formula	system	functional	remark	⁷¹Ga NMR quadrupolar coupling parameter C_Q [MHz]	η (EFG)
InGaZnO$_4$ (amorphous, low density, 5.24 g/cm³)	Ga atom (neighbours O at 1.83, 1.84 and 1.95 Å; H at 1.59 Å; nearest metal Ga at 3.04 Å; 1.59 Å from the defect) at an O vacancy holding two H (charge +2; as one H on metal and a hydroxyl; the missing O was bonded to 2 Ga and 1 Zn; nearest metals Ga at 1.8 Å, Zn at 2.0 Å, Ga at 2.7 Å, Zn at 3.1 Å and Zn at 3.6 Å)	LAK on r²SCAN geometries	such values missed their lab check; a learned potential made the glass	19.8	0.72